Q: What does a learned potential, on a structure that the potential relaxed and DFT didn't give for Li2Cd3SiS6 (P31m)?
A: The V_MLIP (MLIP-relaxed geometry, not DFT-relaxed) is 22.27 Å³ per atom, the MLIP formation energy (MLIP-relaxed structure, no DFT relaxation) is -1.002 eV/atom and the machine-learned force field energy above the hull of competing phases (MLFF-optimised geometry, not optimised by DFT) is 41 meV/atom.